DFT results

orthorhombic In2PtCe [#63] was studied in PBEsol, where its D_calc equals 10.68 g/cc, its average nearest-neighbor distance equals 2.830 Å, its unit-cell parameter a equals 4.577 Å, its unit cell dimension b equals 10.50 Å, its c-axis length equals 7.310 Å and its average Pt-site bond length (9 nearest neighbors) equals 2.913 Å.

Within r²SCAN, orthorhombic Mg2SSe [#59] is found to have a D_calc of 3.499 g/cc, an average nearest-neighbor distance of 2.621 Å, a unit-cell parameter a of 3.763 Å, a unit cell dimension b of 5.338 Å, a c-axis length of 7.543 Å and an average Mg-site bond length (6 nearest neighbors) of 2.666 Å.

Within r²SCAN, hexagonal CrS [#194] (remark: not the ground state) is found to have a D_calc of 4.188 g/cc, an average nearest-neighbor distance of 2.555 Å, a unit-cell parameter a of 3.574 Å, a c-axis length of 6.025 Å and an average Cr-site bond length (6 nearest neighbors) of 2.555 Å. In experiments on CrS (P63/mmc), the density is 4.85 g/cm³ (hexagonal) and a = 3.455, c = 5.766 Å (NiAs type).

Within r²SCAN, Hf2Rh2Zn [Immm] is found to have a D_calc of 12.11 g/cc, an average nearest-neighbor distance of 2.596 Å, a unit-cell parameter a of 4.189 Å, a unit cell dimension b of 5.546 Å and an average Rh-site bond length (10 nearest neighbors) of 2.751 Å.

hexagonal GeSnSeTe [#186] was studied in r2SCAN+rVV10, where its D_calc equals 4.819 g/cc, its average nearest-neighbor distance equals 2.741 Å, its unit-cell parameter a equals 3.907 Å, its c-axis length equals 20.75 Å and its average Ge-site bond length (3 nearest neighbors) equals 2.618 Å.

Within r²SCAN, HfTaTi2O8 [C2/m] is found to have a D_calc of 7.086 g/cc, an average nearest-neighbor distance of 1.994 Å, a unit-cell parameter a of 9.417 Å, a unit cell dimension b of 6.171 Å, a c-axis length of 4.703 Å and a conventional unit-cell parameter β of 90.64 °.

rhombohedral La2SiBr2 [#166] was studied in HSE06+D3, where its D_calc equals 4.580 g/cc, its average nearest-neighbor distance equals 3.064 Å, its unit-cell parameter a equals 4.389 Å, its c-axis length equals 30.36 Å and its average Si-site bond length (6 nearest neighbors) equals 3.047 Å.

rhombohedral BiLaO2 [#166] was studied in r²SCAN, where its D_calc equals 7.475 g/cc, its average nearest-neighbor distance equals 2.380 Å, its unit-cell parameter a equals 3.756 Å, its c-axis length equals 20.72 Å and its average La-site bond length (6 nearest neighbors) equals 2.427 Å.

Within rev-vdW-DF2, monoclinic Ge2PbSe2Te2 [#12] is found to have a D_calc of 6.123 g/cc, an average nearest-neighbor distance of 2.617 Å, a unit-cell parameter a of 12.96 Å, a unit cell dimension b of 3.516 Å, a conventional unit-cell parameter β of 119.6 ° and an average Pb-site bond length (6 nearest neighbors) of 3.209 Å.

Within HSE06, triclinic Ga5NPAs3 [#1] (45% unlike-species pairs, P1 ordering) is found to have a D_calc of 5.244 g/cc, an average nearest-neighbor distance of 2.239 Å, a unit-cell parameter a of 6.602 Å, a unit cell dimension b of 7.657 Å and a c-axis length of 8.478 Å.

Within PBEsol, orthorhombic PbK2I4 [#74] is found to have a D_calc of 4.528 g/cc, an average nearest-neighbor distance of 3.296 Å, a unit-cell parameter a of 9.558 Å, a unit cell dimension b of 13.03 Å, a c-axis length of 9.341 Å and an average K-site bond length (6 nearest neighbors) of 3.367 Å.

Within r²SCAN, orthorhombic CuPt2Pd2 [#63] is found to have a D_calc of 15.40 g/cc, an average nearest-neighbor distance of 2.673 Å, a unit-cell parameter a of 3.885 Å, a unit cell dimension b of 18.89 Å, a c-axis length of 3.916 Å and an average Pt-site bond length (12 nearest neighbors) of 2.746 Å.

cubic Ni3Si [#221] (+1% biaxial strain parallel to (110)) was studied in r²SCAN, where its D_calc equals 8.047 g/cc, its average nearest-neighbor distance equals 2.433 Å, its shortest Si nearest-neighbour distance equals 2.433 Å, its maximum first-shell bond length around silicon equals 2.474 Å and its out-of-plane strain normal to (110) equals -0.681 %. In the lab, unstrained Ni3Si (Cu3Au type, Pm-3m) shows a density of 7.905 g/cm³.

Within HSE06, hexagonal ScRbS2 [#194] is found to have a D_calc of 3.327 g/cc, an average nearest-neighbor distance of 2.781 Å, a unit-cell parameter a of 3.847 Å, a c-axis length of 15.15 Å and an average Rb-site bond length (6 nearest neighbors) of 3.271 Å.

Within r²SCAN, orthorhombic CGeSi3 [#44] is found to have a D_calc of 3.524 g/cc, an average nearest-neighbor distance of 2.060 Å, a unit-cell parameter a of 3.530 Å, a unit cell dimension b of 17.75 Å, a c-axis length of 5.079 Å and an average C-site bond length (4 nearest neighbors) of 1.977 Å.

cubic NbS [#225] was studied in r²SCAN, where its D_calc equals 6.478 g/cc, its average nearest-neighbor distance equals 2.521 Å, its unit-cell parameter a equals 5.041 Å and its minimum Nb–neighbor distance d_min equals 2.521 Å.

cubic perovskite CdRbCl3 was studied in r²SCAN, where its D_calc equals 3.553 g/cc, its average nearest-neighbor distance equals 2.826 Å, its unit-cell parameter a equals 5.219 Å and its average Cd-site bond length (6 nearest neighbors) equals 2.610 Å.

Within HSE06, tetragonal Sc2Ca2O5 [#123] is found to have a D_calc of 3.391 g/cc, an average nearest-neighbor distance of 2.150 Å, a unit-cell parameter a of 4.007 Å, a c-axis length of 7.625 Å and an average first-shell bond length around the Ca site of 2.791 Å.

rhombohedral CoBa2B2O6 [#166] was studied in r²SCAN, where its D_calc equals 5.491 g/cc, its average nearest-neighbor distance equals 1.701 Å, its unit-cell parameter a equals 5.365 Å, its c-axis length equals 16.42 Å and its average Co-site bond length (6 nearest neighbors) equals 2.127 Å.

Within r²SCAN, Sn2Cd2S3Se [P4/mmm] is found to have a D_calc of 5.754 g/cc, an average nearest-neighbor distance of 2.828 Å, a unit-cell parameter a of 5.703 Å, a c-axis length of 5.655 Å and an average Sn-site bond length (6 nearest neighbors) of 2.844 Å.

Co2In [P63/mmc] was studied in r²SCAN, where its D_calc equals 8.951 g/cc, its average nearest-neighbor distance equals 2.552 Å, its unit-cell parameter a equals 4.371 Å, its c-axis length equals 5.218 Å and its average first-shell bond length around the Co site equals 2.766 Å.

Within PBEsol, orthorhombic Ni6CrW [#25] is found to have a D_calc of 11.05 g/cc, an average nearest-neighbor distance of 2.445 Å, a unit-cell parameter a of 4.107 Å, a unit cell dimension b of 4.947 Å, a c-axis length of 4.349 Å and an average W-site bond length (12 nearest neighbors) of 2.513 Å.

Within r²SCAN, tetragonal Al5Mn2Zr [#139] is found to have a D_calc of 4.550 g/cc, an average nearest-neighbor distance of 2.627 Å, a unit-cell parameter a of 3.967 Å, a c-axis length of 15.59 Å and an average Zr-site bond length (12 nearest neighbors) of 2.890 Å.

Within rev-vdW-DF2, rhombohedral Hf3Te4 [#166] is found to have a D_calc of 9.411 g/cc, an average nearest-neighbor distance of 2.886 Å and an average Hf-site bond length (6 nearest neighbors) of 2.920 Å.